DFT results

- (110)-oriented As4CuPdSr2 surface (Amm2), 7.9 Å thick layer: PBEsol electronic DOS in a window of about ±0.2 eV centered on the Fermi energy 0.449 states/eV per atom
- (101)-oriented NbNi2Zn3 surface (P4/mmm), 10.9 Å thick layer: HSE06 workfunction 4.36 eV
- Ga3AlAs3Sb (R3m), (11-20) surface, 4.1 Å film: SevenNet-0 (machine-learned potential) surface formation energy 0.38 J m⁻²
- GaHfPt6 (P4/mmm), neutral Ga antisite on the Pt site (Ga_Pt) (next to 4 Hf and 8 Pt), calculated in a cell of 32 atoms: r2SCAN mean radial displacement of the defect's first coordination shell (positive outward) -0.017 Å, maximum change in position of a host atom 0.075 Å
- S11SeTa4 (Pm): PET-OMat-S (machine-learned potential) (remark: doubtful: it includes the strain energy of another functional's geometry) E_form -0.78 eV per atom
- (100)-oriented AuSrZn3 surface (I4mm), 6.4 Å thick layer: HISS calculated band gap Eg 0.00 eV
- Ag4InPd2Sb (Immm): r2SCAN E_form -0.11 eV per atom
- CSV2 (R-3m), P dopant on a S site (P_S), substitution level 1/7: PBEsol+DMFT maximum long-time d-shell magnetic moment in the paramagnetic phase 0.203 μB, largest instantaneous d-shell magnetic moment 1.799 μB